Computed values

We ran EAM (force field) on Ag3Pd [Pm-3m] and found that its atomic volume is 16.3 Å3/atom.
When Sc4PbGe3 [Cm] is calculated with PBEsol, the formation enthalpy is -0.72 eV atom⁻¹.
When tetragonal NbF4 [I4/mmm, tetragonal] (+2% uniaxial deformation along [100], cell otherwise fixed) is calculated with r2SCAN+rVV10, the ⟨dNN⟩ is 1.945 Å, the shortest bond length from F to its first coordination sphere is 1.873 Å and the maximum distance from F to its first-shell neighbors is 2.075 Å.
When MgCoO2 [P4/mmm] is calculated with r2SCAN (remark: not the ground state; doubtful: the run may have ended in a false, metastable or unconverged electronic or spin state), the lowest optical-branch frequency at the BZ center (negative for an imaginary mode) is 203.7 cm^-1.
When trigonal In2Al4P5As [P3m1, trigonal] is calculated with B3PW91, the computed lowest direct band-gap energy E_dir is 2.692 eV.
We ran r2SCAN+rVV10 on cubic Ag2In [Fd-3m, cubic] and found that its electronic DOS in a window of about ±0.2 eV centered on the Fermi energy is 0.319 states/eV per atom.
When monoclinic Hf2ZrIr6Pt3 [C2/m, monoclinic] is calculated with rev-vdW-DF2 (remark: doubtful: it includes the strain energy of another functional's geometry), the ZrIr2Pt–HfIr2Pt mixing energy (P4/mmm endmembers as reference) is 0.442 meV/atom.
When tetragonal Rb2CaCl4 [I4/mmm, tetragonal] is calculated with PET-MAD-S 1.6 (machine-learned potential), the atomic volume is 33.5 Å3/atom.
We ran PBEsol on SrAu2GeSn [Imm2] and found that its electronic DOS in a window of about ±0.2 eV centered on the Fermi energy is 0.297 states/eV per atom, its shear modulus (VRH average) is 22.16 GPa, its Hill-averaged Young's modulus is 60.52 GPa, its ν_VRH is 0.365, its polycrystalline P-wave velocity is 3.240 km/s and its isotropic aggregate VS is 1.493 km/s.
When CuAlS2 [P63/mmc] is calculated with PET-OMat-S (machine-learned potential), the formation enthalpy is -0.72 eV atom⁻¹.
When monoclinic Sn2Ge3S2Te3 [Cm, monoclinic] is calculated with PBEsol, the lattice constant a is 7.321 Å, the unit-cell parameter b is 4.130 Å, the lattice parameter c is 16.87 Å, the density is 5.928 g/cm³, the ⟨dNN⟩ is 2.707 Å and the conventional unit-cell parameter β is 97.62 deg.
We ran PBEsol on tetragonal Mn2FeAl [P4/mmm, tetragonal] (remark: doubtful) and found that its electronic DOS in a window of about ±0.4 eV centered on the Fermi energy is 0.924 states/eV per atom.
We ran r2SCAN on orthorhombic In2Al3As3P2 [Imm2, orthorhombic] (at p = 8 GPa) and found that its static dielectric constant κ is 10.5.
When Mg2BeCd3Te6 [P3m1] is calculated with PET-OMat-S (machine-learned potential) (remark: without LO-TO splitting), the top zone-centre optical mode is 452 cm^-1.
We ran PBEsol on rhombohedral ordered Sn0.875Si0.125 [R3m, rhombohedral] (+0.75% biaxial strain parallel to (11-20)) and found that its atomic volume is 33.2 Å3/atom.
When tetragonal Ni6Zn2N [P4/mmm, tetragonal] is calculated with SevenNet-0 (machine-learned potential), the formation enthalpy is -0.16 eV atom⁻¹.
When K2SnH6 [Fm-3m] is calculated with r2SCAN, the lattice constant a is 8.217 Å, the density is 2.430 g/cm³ and the ⟨dNN⟩ is 2.101 Å.
We ran r2SCAN on CaAg [Cmcm] (on the lattice of YAg) and found that its electronic DOS in a window of about ±0.2 eV centered on the Fermi energy is 0.549 states/eV per atom, its average vF is 5.587 10⁵ m/s, its Drude plasma energy ħω_p averaged over directions is 5.128 eV and its bulk resistivity × MFP, directional mean is 12.62 10⁻¹⁶ Ω m².
We ran PET-MAD-S 1.6 (machine-learned potential) on trigonal Pb3S2Se [P-3m1, trigonal] and found that its atomic volume is 27.7 Å3/atom.
When monoclinic AuAlSe2O8 [C2/m, monoclinic] is calculated with PBEsol (remark: without LO-TO splitting), the top zone-centre optical mode is 922 cm^-1.
We ran PBEsol+DMFT on NbRh2Zn [Immm] and found that its largest persistent d-electron local moment in the paramagnet is 0.137 μB, its largest instantaneous d-shell magnetic moment is 1.698 μB and its mass enhancement m*/m is 1.135.
We ran vdW-DF on full-Heusler NbFe2Al (-1% biaxial strain parallel to (110)) and found that its atomic volume is 13.2 Å3/atom.
When orthorhombic Hg3Se2Te [C222, orthorhombic] is calculated with PBEsol, the bulk modulus is 48 GPa.
We ran HSEsol on tetragonal ordered AlP0.6Sb0.4 [I-4m2, tetragonal] and found that its computed electronic band gap is 1.28 eV.